Crystal; Space group; System; Theory; Remark; Result
4H-silicon carbide; P63mc; N atom occupying a C lattice site next to a P atom occupying a C lattice site (N_{C}–P_{C}), 4H polytype, charge +1, spin 1/2, on the hexagonal site of C and the hexagonal site of C, about C1 symmetry, nucleus: C with 4 Si at 1.85 to 1.89 Å, 1.85 Å from the atom with the most spin; r2SCAN on HSE06 geometries; sensitive to the k-mesh; net spin on the atom (in its Voronoi cell) 0.039 electrons
α-aluminum oxide; R-3c; As atom occupying an Al lattice site (As_{Al}), charge +1, spin 1/2, about C3 symmetry, nucleus: Al with 6 O at 1.85 to 1.97 Å, 3.54 Å from the atom with the most spin, mean of 3 alike; DD-PBE0 on HSE06 geometries; this charge is never the stable one; net spin on the atom (in its Voronoi cell) 0.002 electrons
baddeleyite-type hafnia; -; Al atom occupying a Hf lattice site next to the H interstitial (Al_{Hf}–H_{i}), charge -1, spin 1/2, about C1 symmetry, nucleus: Hf with 7 O at 2.07 to 2.23 Å, 3.26 Å from the atom with the most spin; PBEsol on HSE06 geometries; this charge is never the stable one; net spin on the atom (in its Voronoi cell) 0.128 electrons
diamond cubic silicon; -; substitutional Cr impurity (Cr_{Si}), charge -1, spin 3/2, about C3v symmetry, nucleus: Si with 4 Si at 2.34 to 2.36 Å, 5.86 Å from the atom with the most spin, mean of 3 alike; PBEsol on HSE06 geometries; -; net spin on the atom (in its Voronoi cell) 0.003 electrons
β-silicon nitride; P63/m; B atom occupying a Si lattice site next to a P atom occupying a Si lattice site (B_{Si}–P_{Si}), charge +1, spin 1/2, about C1 symmetry, nucleus: Si with 4 N at 1.72 to 1.77 Å, 3.25 Å from the atom with the most spin; HSE06; -; "net spin on the atom (in its Voronoi cell) -0.001 electrons; net s spin on the atom (in its PAW sphere) -0.001 electrons; net p spin on the atom (in its PAW sphere) -0.001 electrons; net d spin on the atom (in its PAW sphere) 0.001 electrons"
rutile titanium dioxide; -; F atom occupying an O lattice site (F_{O}), charge 0, spin 1/2, about Cs symmetry, nucleus: O with 3 Ti at 1.88 to 1.98 Å, 1.98 Å from the atom with the most spin; r2SCAN on HSE06 geometries; -; net spin on the atom (in its Voronoi cell) 0.015 electrons
hexagonal La2O3; P-3m1; F on O's site, charge 0, spin 1/2, on the O site with 6 La at a mean 2.73 Å, about C3v symmetry, nucleus: La with 7 O at 2.35 to 2.73 Å, 3.88 Å from the atom with the most spin, mean of 3 alike; HSE06; "this charge is never the stable one; the defect's images may have set the spin's place"; net spin on the atom (in its Voronoi cell) 0.001 electrons
zinc-blende gallium arsenide; F-43m; Ga-site vacancy (V_{Ga}), charge -1, spin 1, about C3v symmetry, nucleus: As with 3 Ga at 2.43 Å, 3.63 Å from the atom with the most spin; HSE06; probably depends on the cell's size; "net spin on the atom (in its Voronoi cell) 0.019 electrons; net s spin on the atom (in its PAW sphere) -0.001 electrons; net p spin on the atom (in its PAW sphere) 0.009 electrons; net d spin on the atom (in its PAW sphere) 0.002 electrons"
sinoite (disilicon dinitride oxide); -; C atom occupying a N lattice site next to the H interstitial (C_{N}–H_{i}), charge -1, spin 1/2, about C1 symmetry, nucleus: Si with 1 O at 1.64 Å, 2 N at 1.73 to 1.74 Å and 1 C at 1.77 Å, 2.21 Å from the atom with the most spin; DD-PBE0 on HSE06 geometries; this charge is never the stable one; net spin on the atom (in its Voronoi cell) 0.001 electrons
α-quartz GeO2; P3121; interstitial H, charge 0, spin 1/2, about C1 symmetry, nucleus: Ge with 3 O at 1.78 to 1.82 Å, with the most spin; HSE06; this charge is never the stable one; "net spin on the atom (in its Voronoi cell) 0.470 electrons; net s spin on the atom (in its PAW sphere) 0.225 electrons; net p spin on the atom (in its PAW sphere) 0.135 electrons; net d spin on the atom (in its PAW sphere) 0.005 electrons"
zinc-blende SiGe; F-43m; interstitial C, an ordered alloy, charge +1, spin 1/2, about C2v symmetry, nucleus: C with 2 Si at 1.84 Å and 1 Ge at 1.88 Å, part of the defect and with the most spin; DD-PBE0 on HSE06 geometries; sensitive to the k-mesh; net spin on the atom (in its Voronoi cell) 0.438 electrons
alpha-quartz silica; P3221; N interstitial (N_{i}), charge 0, spin 1/2, about C1 symmetry, nucleus: Si with 3 O at 1.60 Å and 1 N at 1.74 Å, 2.56 Å from the atom with the most spin; HSE06; -; "net spin on the atom (in its Voronoi cell) 0.009 electrons; net s spin on the atom (in its PAW sphere) -0.002 electrons; net p spin on the atom (in its PAW sphere) -0.001 electrons; net d spin on the atom (in its PAW sphere) 0.005 electrons"